- (101) surface of α-cristobalite SiO₂ with Si-CH₃ groups at a coverage of 4.9 nm⁻², F atom (bonded to Si of the surface) of reacted F2 (split into CH3F (with CH3 from the slab, with no bond to the surface) and F (on Si)), adsorption density 0.61 nm⁻²: r²SCAN+rVV10 (remark: other products may be lower) F(adsorbate)-Si(surface) bond distance 1.59 Å, vertical position with respect to the top non-H surface atom prior to adsorption -0.8 Å
- Ta₂N (ditantalum nitride) (P-3m1, trigonal), randomly distributed N vacancies, 6.1 defects per 100 lattice sites, i.e. 18% of the N sublattice: r²SCAN on PBEsol geometries (remark: a cell changed shape, which a film might not allow) approximate percentage of the projected density of states at E_F on Ta atoms 96 %, approximate percentage of the projected density of states at E_F on N atoms 4 %
- strained Si₀.₇₅Ge₀.₂₅(001)-(2×1):H, lattice-matched in plane to Si (−1.0%), with the reaction site excluded from the H coverage, reaction Si2H6(g) → SiH3* + SiH3* (dissociative adsorption) at the two atoms of one dimer (bare Ge and bare Ge), 2.36 nm² simulation cell: RPBE//r²SCAN+rVV10 (remark: not checked against measurements; one random arrangement of the alloy) adsorption energy of the reactant before it reacts (negative values mean binding) 0.21 eV, reaction energy from separated reactants to product -1.28 eV
- reactant complex of the gas-phase reaction MoO2Br2 + Si(OH)3(Si(OH)3) → Mo(OSi(OH)3)2Br2, singlet; second reactant: a molecular model of an oxygen vacancy, which is an Si-Si bond; surface modeled: silica: ωB97X-D3(BJ) internuclear distance R(Si-Si) of the bond that undergoes scission 2.33 Å, bond order (Mayer) of the cleaving Si–Si bond 0.87, Si–O bond length (shorter bond formed by the reaction) 3.06 Å, Si-O Mayer index, shorter of the reaction's new bonds 0.00, Si···O separation for the longer bond made in the reaction 3.58 Å, bond order from Mayer analysis of the longer Si–O bond formed on going from reactants to products 0.00
- an adatom of K on free-standing monolayer 1T-PtSe2: r²SCAN+rVV10 thermodynamically stable charge state with the Fermi level at mid-gap 1 e
- aqueous Si–O bond cleavage by H2O, assisted by HF, in the low-k organosilicate model cluster Si(CH₃)(OH)₂-OSiH₃, 3 additional explicit water molecules, 1 M etchant, associative pathway, not the lowest path found: r²SCAN-D4/SMD//B3LYP-D4 (remark: this method missed its lab check) ΔG‡ at 25 °C (maximum rise in G from the reactants or any prior minimum) 93.5 kJ mol⁻¹
- Mo3CoB3 (Cmcm), r2SCAN structure, axes a < b < c: PBEsol ballistic conductance per unit area across the (001) plane 0.540 ×10¹⁵ S/m², ballistic conductance per unit area across the (100) plane 0.498 ×10¹⁵ S/m², ballistic conductance per unit area across the (010) plane 0.386 ×10¹⁵ S/m², ballistic conductance per unit area across the (110) plane 0.493 ×10¹⁵ S/m², ballistic conductance per unit area across the (101) plane 0.505 ×10¹⁵ S/m², ballistic conductance per unit area across the (011) plane 0.469 ×10¹⁵ S/m²
- ion-pair production in the gas phase (e + RhBr(CO)₃ → CO⁺ + RhBr(CO)₂⁻ + e): r²SCAN-D4//ωB97X-D3(BJ) (remark: not checked against measurements) thermochemical threshold at 0 K 12.88 eV